Ru2Al3 (I4/mmm), Co on Al's site, the 4e Al site; RPBE (remark: not checked against measurements); E_f − E_f,min for Co sites, Ru-rich limit bounded by zero native defect formation energy 0.00 eV; E_f − E_f,min for Co sites, Al-rich limit bounded by zero native defect formation energy 2.61 eV; formation energy relative to the most stable Co site, at the midpoint of the chemical potential range 0.88 eV
NaCl-type Ga0.75Sc0.25N with Y substituting 16.7% of the cations, unstressed, disorder represented by a single Ga28Sc12Y8N48 quasirandom cell; PBEsol (remark: not checked against measurements); lattice constant a 4.432 angstrom
non-crystalline In–Ga–Zn oxide with [In]:[Ga]:[Zn] = 1:3:2, O atom (neighbours Zn at 1.96 Å (which has 4 O), Ga at 1.98 Å (6 O), In at 2.19 Å (5 O), Zn at 2.28 Å (5 O)), quenched sample no. 1, free of defects, convolved with a 1 eV broadening function, energies calibrated on the observed peak of ZnO; LAK with a full core hole on r²SCAN geometries (remark: not checked against measurements; a learned potential made the glass); O K-edge XANES peak height (absolute cross section, peak 1 of 4) 1.15 Mb; σ_peak (O K-edge, 2nd of 4 peaks) 0.70 Mb; σ_abs at the 3rd of 4 O K-edge peaks 0.68 Mb; σ_abs at the 4th of 4 O K-edge maxima 0.40 Mb
the gas-phase dissociative electron attachment e⁻ + Mo(CO)4(OH2) → Mo(CO)3(OH2)⁻ + CO; ωB97M-V//ωB97X-D3(BJ) (remark: not checked against measurements); thermochemical reaction threshold ΔE(0 K) 0.68 eV
the aqueous cleavage of the Si-O bond of Si(OH)F2-OSiH3 (a cluster model of SiO2) by water (helped by NH3), 3 further explicit waters, etchant at 1 mol/L, associative path; r²SCAN-D4/SMD//B3LYP-D4 (remark: this method missed its lab check); Δ‡G at 25 °C (greatest increase from the reactants or any preceding local minimum) 52.2 kJ mol⁻¹; log10 of the per-bond transition state theory rate in s⁻¹ at 25 °C in 1 M etchant 3.6
Ca-substituted m-phase HfO2 (P21/c) with a Ca cation fraction of 3.12% and a compensating O-vacancy fraction of 1.56%, film constrained in plane to the (001) net of the polar phase, biaxially strained by +1%, own lowest-energy orientation, alloy modeled by one Hf31CaO63 SQS; HSE06 on r²SCAN+rVV10 geometries (remark: not checked against measurements); highest occupied electronic level measured from that of the polar Pca2_1 film, with energies lined up at the anions -0.04 eV; CBM position referenced to the CBM of the polar Pca21 film, using anion alignment 0.22 eV
β-Si3N4 (P63/m), B on Si's site next to P on Si's site, charge 0, C1 symmetry, local vibrational mode: the 2nd highest of 6, mostly of atoms other than the defect's P and B, in a phonon gap; r2SCAN (remark: its lab check passed, but had no case like this); harmonic wavenumber shift Δν for ¹⁵N-for-¹⁴N substitution at one nitrogen atom 1.69 Å from the defect's phosphorus -17.0 cm⁻¹
gaseous BH2(NHtBu), name: (tert-butylamino)borane; ωB97M-V without VV10//ωB97X-D3(BJ) (remark: not checked against measurements); mean static electronic polarisability 11.2 Å³
the gas-phase dissociation SiCl2(OMe)⁻ → SiCl2⁻ + OCH3; ωB97M-V//ωB97X-D3(BJ) (remark: not checked against measurements); energy change on dissociation at 0 K 4.45 eV
ClF3 adsorbed on bare C54-TiSi2(001), coverage 0.64 per nm², reacted: split into Cl (on Ti) and 3 × F (on Ti), 3 Cl-F bonds opened; rev-vdW-DF2 (remark: the thin slab distorts; the surface is metastable, as it has a lower form); d_min(Cl_ads-Ti_surf) 2.25 angstrom
gas-phase ion-pair formation e⁻ + Et2S2 → CH3CH2SSCH2CH2⁺ (rearranged) + H⁻ + e⁻, parent molecule: diethyl disulfide; CCSD(T)//ωB97X-D3(BJ) (remark: not checked against measurements); thermochemical reaction threshold ΔE(0 K) 9.78 eV
gas-phase reaction GaF3(OMe2) → GaF3 + Me2O; PBE0-D3(BJ); Ga-L bond length in the reactant (L = leaving ligand, bound through O) 1.998 angstrom; total Wiberg-Mayer bond index to the leaving ligand 0.37; relaxed force constant of the breaking bond 125 N/m; Σq_Bader over the atoms of the leaving ligand, reactant state 0.11 e; unrelaxed electronic dissociation energy 152 kJ mol⁻¹
rhodium aluminide (Pm-3m), suspended (100)-oriented film, 0.74 nm in thickness,, 5-layer slab, Al-terminated on both sides; PBEsol + non-self-consistent spin-orbit coupling on rescaled r²SCAN geometries (remark: functionals differ widely on its moments; run without spin, though it may be magnetic); DOS at EF 0.919 states/(eV atom)
reduced-density amorphous InGaZnO4 (ρ = 5.24 g cm⁻³), O atom (bonded to 2 Ga and 1 Zn; 3.46 Å from the defect) at an O vacancy (charge 0; the missing O was bonded to 2 In, 1 Ga and 1 Zn; nearest metals Ga at 1.6 Å, Zn at 1.7 Å, In at 2.5 Å, In at 3.2 Å and Ga at 3.8 Å); LAK on r²SCAN geometries (remark: such values missed their lab check; a learned potential made the glass); ¹⁷O NMR quadrupolar coupling parameter C_Q 4.47 MHz
hexagonal lanthanum oxide, interstitial Ru atom (Ru(i)); G0W0 from r²SCAN + r²SCAN relaxation energies (remark: a lower state may be missing; less sure for a partly filled d or f shell; r2SCAN misplaces the host's 4f levels; the host's gap may be too narrow; not converged with the cell's size; not checked against measurements); (2+/3+) thermodynamic transition level above the valence band edge 1.72 eV; (1+/2+) thermodynamic transition level above the valence band edge 3.43 eV; (0/1+) thermodynamic transition level above the valence band edge 3.95 eV
atomic N adsorbed on bare bixbyite In2O3(111), coverage 0.56 per nm²; RPBE-D3//r²SCAN+rVV10 (remark: not checked against measurements; the gap nearly closes, so it's sensitive to the cell and method; a bond of the surface opens); E_slab+ads − E_slab − E_ads,free -2.29 eV; energy of adsorption from half an isolated N2 molecule 2.77 eV